Calculated properties

N at the Σ3(111)[1-10] symmetric tilt CTB of fcc Rh (interstitial, 1.33 solute atoms per nm²) was studied in r2SCAN + Landauer transport (remark: this method missed its lab check on pure metals' clean boundaries; the solute hardly binds there; the solute's site lies off the boundary plane; may not be converged), where its added area-specific resistance vs. the undoped boundary equals 0.0431 fΩ m², its Sharvin-corrected specific resistance equals 0.117 fΩ m², its electron reflection coefficient R (mean) equals 20.5 % and its G/A (Landauer) equals 1.759 ×10¹⁵ S/m².
Within HSE06 at r2SCAN's lattice, a pair made of tin on the hafnium site and silicon on the hafnium site in baddeleyite-type HfO2 (charge -2, C1 symmetry, local vibrational mode: the highest of 3, mainly a stretch of O-Si) (remark: its lab check passed, but had no case like this; the structure may be metastable in r2SCAN) is found to have a harm. freq. of 950 cm-1.
Within RPBE, Si-for-Ir substitution at the Σ5 (310)[001] symmetric tilt grain boundary in IrAl of CsCl type (one solute atom per 0.85 nm²) (remark: not checked against measurements) is found to have a Rice-Wang embrittlement energy per solute atom, signed negative for embrittlers and positive for cohesion enhancers, solute at its lowest-energy site on either fracture surface of -1.00 eV.
Within r2SCAN+rVV10 with PBEsol's Born charges and ε∞, rock-salt MgO with 6 Be for Mg in 16 formula units (lowest arrangement found, stress-free, space group P1, pseudocubic axes a ≤ b ≤ c, single domain at 0 K and fixed strain) (remark: this method missed its lab check; the rock-salt cell is probably only metastable; the rock-salt cell is far from its ideal form; r2SCAN+rVV10 misses the rise in permittivity seen in real (Be,Mg)O films) is found to have a smallest principal value of the zero-frequency dielectric tensor of 6.69, a middle principal value of the diagonalised static permittivity tensor of 8.42 and a largest principal static dielectric constant of 18.1.
N on O's site in amorphous In-Ga-Zn oxide (In:Ga:Zn = 1:4:1) (mean over sites, Fermi level at the conduction band minimum, against ½N2 and ½O2) was studied in hybrid DFT (HSE06) (remark: a learned potential made the glass; not checked against measurements, and a related check on crystals missed), where its energy required to form the defect in charge state +1 equals 5.72 eV and its energy required to form the defect in charge state -1 equals 3.57 eV.
An O atom (bonded to 1 In and 2 Ga at 1.86 to 2.16 Å) in amorphous mixed oxide of indium, gallium and zinc in the atomic proportions 2:2:1 (defect-free, quenched sample 4) was studied in HSE06 on r2SCAN geometries (remark: such values missed their lab check; a learned potential made the glass), where its C_Q(¹⁷O) equals 5.08 MHz.
the reaction SiH3SiH2* → SiH3* + SiH2* on Sc/Si-terminated ScSi(010) (axes c < a < b) was studied in r2SCAN+rVV10//rev-vdW-DF2 (remark: not checked against measurements; the program warned about an electronic state), where its surface reaction energy ΔE, each adsorbate in its own cell equals -0.05 eV.
Within DFT (LDA), antipolar orthorhombic Pbca HfO2 with 1.56% uncompensated O vacancies on the O sites (clamped to the polar phase's (111) plane at +2% biaxial strain, in its own lowest orientation, Hf32O63 cell) (remark: not checked against measurements) is found to have an energy referenced to the polar Pca21 film of -10.5 meV per formula unit.
Au on Si's site next to C on Si's site in diamond cubic Si (Fd-3m) (charge +1, Cs but nearly C3v symmetry, local vibrational mode: the 2nd highest of 2) was studied in DFT (r2SCAN), where its mode kinetic energy fraction on the defect C equals 0.78, its kinetic energy fraction of the mode localized on the larger contributor of the 2 Si neighbors at 1.96 Å from the defect C equals 0.10, its mode KE fraction on one Si at 1.96 Å from defect C (lower of 2 values) equals 0.10 and its angle between ⟨110⟩ and the displacement of the defect C atom equals 0 degrees.
Within rev-vdW-DF2//r2SCAN+rVV10, Hf(OMe)4 adsorbed on amorphous SiO2 with 2.1 OSiMe3 and 2.1 OH per nm² (coverage 0.69 per nm², intact) (remark: not checked against measurements; one small patch, and a learned potential made the glass; counts from the monomer, though the vapour can be largely dimers; the surface is metastable, as it has a lower form; at best metastable, as a reacted form is lower in r2SCAN+rVV10) is found to have an adsorption energy (negative if bound) of -0.99 eV.
An In atom (neighbours O at 2.06, 2.07, 2.16, 2.22 and 2.25 Å; nearest metal In at 3.15 Å; 4.41 Å from the defect) at an O vacancy (charge +1; the missing O was bonded to 1 In, 1 Ga and 1 Zn; nearest metals Ga at 1.7 Å, Zn at 2.1 Å, In at 2.2 Å, Zn at 2.8 Å and Zn at 3.0 Å) in amorphous InGaZnO4 was studied in HSE06 on r2SCAN geometries (remark: a learned potential made the glass; this form is never the stable one in HSE06), where its integrated s spin density within the atom's PAW sphere equals 0.002 electrons, its p spin population ρ_p inside the atom's PAW sphere equals 0.001 electrons and its n_d↑ − n_d↓ in the atom's PAW sphere equals 0.000 electrons.
Within B2GP-PLYP-D3(BJ)//ωB97X-D3(BJ), the gas-phase dissociative ionization e⁻ + Hf(OMe)4(NHMe2) → Hf(OMe)3(NHMe2) + OCH3⁺ (rearranged) + 2 e⁻ (remark: not checked against measurements) is found to have a thermochemical reaction threshold ΔE(0 K) of 12.40 eV.
Within r2SCAN+rVV10 on rescaled rev-vdW-DF2 geometries, one C atom in Ru(10-11) (substitutional site, top surface layer) (C relaxes off the site) (remark: the same calculation in rev-vdW-DF2 missed its lab check on pure metals) is found to have a ΔE_f(C_Ru) vs. CH4(g) − 2 H2(g) and solid Ru of 2.06 eV and an impurity segregation energy, E(this site) − E(same site type 4.4 Å deep) of -2.73 eV.
Within scalar-relativistic r2SCAN, an isolated pair of neutral He and Mn atoms (lowest electronic state found, spin-unrestricted) is found to have a ⟨S²⟩ at 3.25 Å of 8.78.
Within rev-vdW-DF2 on r2SCAN+rVV10 geometries, one He atom in a-HfSiO4 (at one cell's lowest site, centred 3.15 Å from the nearest atom of the undisturbed glass, closest contact He to O 3.15 Å) (remark: not checked against measurements; a learned potential made the glass) is found to have a ΔE_sol (free gas → dissolved state, negative if exothermic) of -0.06 eV.
Within ωB97M-V//ωB97X-D3(BJ), the gas-phase oxidative addition Rh(CH2CHCH2)(CO)2 + SiH2Cl2 → Rh(CH2CHCH2)(SiH2Cl)Cl(CO)2 is found to have a κ_Eck at 100 °C for the highest-lying TS of 1, a κ_Eck at 200 °C for the highest-lying TS of 1, a κ_Eck at 300 °C for the highest-lying TS of 1 and a κ_Eck at 400 °C for the highest-lying TS of 1.
Within TASK, a vacant oxygen site near the boundary between amorphous Al2O3 and the (-201) face of β-phase Ga2O3 (3.1 Å into the β-Ga2O3 from interface 2, at a site bonded to 3 Ga) (remark: one site in one model; the same calculation in HSE06 missed its lab check) is found to have an effective correlation energy U_eff at charge state +1 of -0.21 eV.
Ti(NH3)Br2(a) → TiBr2(a) + NH3(a), TiN(100), N/Ti termination was studied in r2SCAN+rVV10//rev-vdW-DF2 (remark: this method puts whole depositions too far uphill), where its surface reaction energy ΔE, each adsorbate in its own cell equals 0.03 eV.
A Ga atom (bonded to 4 O; 1.64 Å from the defect) at an O vacancy (charge +2; the missing O was bonded to 3 In and 1 Ga; nearest metals Ga at 1.6 Å, In at 2.1 Å, In at 2.5 Å, In at 2.8 Å and In at 3.3 Å) in amorphous mixed oxide of indium, gallium and zinc in the atomic proportions 4:1:1 was studied in HSE06 on r2SCAN geometries (remark: such values missed their lab check; a learned potential made the glass), where its ⁷¹Ga quadrupole coupling constant (C_Q) equals 28.7 MHz.
Bromine on the germanium site in zinc blende GeSi (with the pure elements as reservoirs) was studied in hybrid DFT (HSE06) (remark: not checked against measurements), where its ΔE_f(q = +2) with the Fermi energy at the VBM equals 2.76 eV.
The reaction C4H9S* → C4H8 + SH* at a full inhibitor layer of butanethiol (bound by BuSH → C4H9S* + ½ H2; 5.9 per nm²) on bare Mo(110) (1.54 nm² cell) was studied in rev-vdW-DF2//r2SCAN+rVV10 (remark: r2SCAN+rVV10 missed its lab check on layers' densities and losses), where its ΔE_r (products adsorbed on the surface) equals 1.06 eV, its energy change of reaction, with the gaseous product released from the surface equals 1.43 eV and its reaction energy for desorption of the gaseous product equals 0.37 eV.
Within ωB97X-D3(BJ), gaseous Pt(OH)2⁻ (doublet, anion of: dihydroxoplatinum) is found to have a center-to-ligand Pt-O separation of 1.950 Å and a ∠O–Pt–O of 177 degrees.
Within ωB97X-D3(BJ), gaseous ZrCl4(NCMe) (name: (acetonitrile)tetrachlorozirconium) is found to have a smallest zirconium–chlorine internuclear separation (central atom to ligand) of 2.335 Å, a longest centre–ligand distance r_max(Zr–Cl) of 2.346 Å, a Zr-N internuclear distance of 2.401 Å, a smallest Cl–Zr–Cl valence angle of 98 degrees, a max. bond angle Cl-Zr-Cl of 118 degrees and a minimum bond angle θ(Cl–Zr–N) of 81 degrees.
Within LAK on r2SCAN geometries, an O atom (bonded to 1 In and 3 Zn; 3.40 Å from the defect) at an O vacancy (charge +2; the missing O was bonded to 2 In, 1 Ga and 1 Zn; nearest metals In at 2.0 Å, Zn at 2.2 Å, Ga at 2.3 Å, In at 2.7 Å and Zn at 3.3 Å) in amorphous In-Ga-Zn oxide (In:Ga:Zn = 1:3:6) (remark: such values missed their lab check; a learned potential made the glass; includes a lasting rearrangement of the glass) is found to have a C_Q(¹⁷O) of -2.08 MHz.
Within ωB97M-V//ωB97X-D3(BJ), the gas-phase reaction RuCp2 + SiH(OSiH3)3 → RuHCp + Si(OSiH3)3(cyclo[CHCHCHCHCH]) (second reactant: a molecular model of a hydride; surface modeled: silica) (remark: not checked against measurements) is found to have a ΔH_rxn at 298 K of 328.4 kJ/mol, a ΔG_rxn (100 °C, 1 bar) of 311.4 kJ/mol, a ΔG_rxn (200 °C, 1 bar) of 307.0 kJ/mol, a ΔG_rxn (300 °C, 1 bar) of 302.5 kJ/mol and a ΔG_rxn (400 °C, 1 bar) of 297.9 kJ/mol.
the second intermediate in the aqueous cleavage of the Si-C bond of Si(CH2SiH3)2F-CH2SiH3 (a cluster model of SiC or SiCO) by water (3 further explicit waters, in pure water, associative path; at this point: adduct) was studied in B3LYP-D4/C-PCM, where its Si-C bond distance (bond to the leaving group) equals 1.966 Å, its silicon–oxygen distance in the new bond equals 1.748 Å and its ∠(new bond, bond to LG) equals 91 degrees.
One Ar atom in porous organosilicate glass (SiCOH) with a CH3:Si ratio of 2:3 (Si27C18O45H54 model) (at one cell's bottleneck, centred 3.16 Å from the nearest atom of the undisturbed glass, closest contact Ar to H 3.19 Å, at the transition state) was studied in r2SCAN+rVV10 (remark: the glass is a bond-switching model; the top is approximate, as no saddle converged), where its largest harmonic wavenumber of the guest species with the host immobilized equals 30 cm-1 and its 2nd highest guest harmonic frequency in the frozen-host approximation equals 20 cm-1.
Within RPBE//r2SCAN+rVV10, the reaction SiH2(g) + H* → SiH3* (insertion in a surface bond) at a surface Si atom on H-covered (11-20) surface of 4H-SiC (1.07 nm² cell) (remark: not checked against measurements; a structure isn't fully relaxed) is found to have an adsorption energy before reaction, E(adsorbed) − E(separated) of -0.51 eV and a reaction energy ΔE, separated reactants → product of -2.00 eV.
Within r2SCAN-D4//PBE0-D3(BJ), the gas-phase reaction ZrMe2 → ZrMe + Me (remark: not checked against measurements; a ground state's spin is unsure) is found to have a bond dissociation enthalpy at 298 K of 285.3 kJ/mol.
CH3F on the Si-terminated (10-12) surface of TaSi2 was studied in rev-vdW-DF2, where its d_C–H of the adsorbed species equals 1.10 Å and its d_C–F of the adsorbed species equals 1.41 Å.
The jump of one host Si atom into a neighboring Si vacancy in Ni2Si (Pnma) (3.2 Å jump with fractional vector 0.42, -0.5, -0.23) was studied in DFT-PBEsol (remark: not checked against measurements), where its activation barrier for the jump equals 2.66 eV.
Within DFT (LDA), a rutile TiO2/HfO2 (001) superlattice (1 and 3 cation planes in turn, stress-free, space group Cmmm, the ideal rutile cell's axes a ≤ b, single domain at 0 K and fixed strain) (remark: the same calculation in r2SCAN+rVV10 missed its lab check; undoped rutile TiO2 comes out much too soft) is found to have a k value normal to the layers between fields of ±1 MV/cm of 52.4, a field-induced out-of-plane polarization at 1 MV/cm of 4.55 μC/cm2 and an out-of-plane ESD at 1 MV/cm of 2.26 J/cm³.